Simulation summary

DFT-LDA gives anatase TiO2 with 2 Ga for Ti and 1 W for Ti in 8 formula units (lowest arrangement found, stress-free, space group Cm, the ideal anatase cell's axes a ≤ b, single domain at 0 K and fixed strain) (remark: the same calculation in r2SCAN+rVV10 missed its lab check) an average static dielectric constant of 30.7, a static relative permittivity along the a axis of 35.4, a static dielectric tensor component εbb of 36.3 and a static dielectric tensor component εcc of 20.4.

r2SCAN meta-GGA gives P42/nmc-phase HfO2 whose cation sites are 3.12% Sc and whose anion sites are 1.56% H (stress-free, Hf31ScO63H SQS supercell, one configuration) (remark: the same calculation in r2SCAN+rVV10 missed its lab check; functionals disagree widely) a tr(ε^S)/3 (static, relative) of 118.5, a minimum principal value of the static relative permittivity tensor at fixed strain of 17.2, an intermediate principal static κ at fixed strain of 160.8 and a maximum principal static dielectric constant, strain-clamped of 177.7.

DFT (PBEsol) gives a rutile TiO2 supercell (8 formula units) with 1 Al substituting for Ti and 1 F for O ((101) layer lattice-matched by strain to RuO2, lowest in energy of the arrangements tried, space group P1, parent rutile cell axes, single domain under constant strain at 0 K) (remark: the same calculation in r2SCAN+rVV10 missed its lab check; for one orientation of the dopants; undoped rutile TiO2 comes out much too soft) an average static dielectric constant of 99.6, a zero-frequency dielectric constant for E ⊥ film plane of 121, a static relative permittivity along the a axis of 88.7, a static dielectric tensor component εbb of 74.7 and a static dielectric tensor component εcc of 135.

DFT-LDA gives tetragonal (P42/nmc) ZrO2 with La on 3.12% of the cation sites and F on 1.56% of the anion sites (stress-free, one quasi-random Zr31LaO63F cell) (remark: the same calculation in r2SCAN+rVV10 missed its lab check) a tr(ε^S)/3 (static, relative) of 41.0, a minimum principal value of the static relative permittivity tensor at fixed strain of 21.1, an intermediate principal static κ at fixed strain of 50.0 and a maximum principal static dielectric constant, strain-clamped of 51.8.